First-principles data

TiZn2 intermetallic [P-3m1] was studied in DFT-r2SCAN, where its density ρ equals 6.729 g/cm^3, its average nearest-neighbor distance ⟨d_NN⟩ equals 2.641 Å, its cell length a equals 4.320 Å, its c-axis length equals 5.456 Å and its avg. NN distance at the Ti site (14 neighbors) equals 2.856 Å.
Within DFT-PBEsol, CuGeBi [P3m1] is found to have a density ρ of 9.168 g/cm^3, an average nearest-neighbor distance ⟨d_NN⟩ of 2.540 Å, a cell length a of 4.042 Å and an avg. NN distance at the Cu site (6 neighbors) of 2.606 Å.
Within r2SCAN+rVV10, TiMoTe4 (titanium molybdenum telluride) [Pmmn] is found to have a density ρ of 6.854 g/cm^3, an average nearest-neighbor distance ⟨d_NN⟩ of 2.737 Å, a cell length a of 3.617 Å, a lattice parameter b of 13.75 Å, a c-axis length of 6.373 Å and an avg. NN distance at the Ti site (6 neighbors) of 2.761 Å.
Within DFT-HSE06, Ag4Cd2Si2Se7S [Pm] is found to have a density ρ of 5.279 g/cm^3, an average nearest-neighbor distance ⟨d_NN⟩ of 2.386 Å, a cell length a of 6.855 Å, a lattice parameter b of 8.080 Å, a c-axis length of 7.368 Å and a conventional unit-cell parameter β of 90.13 degrees.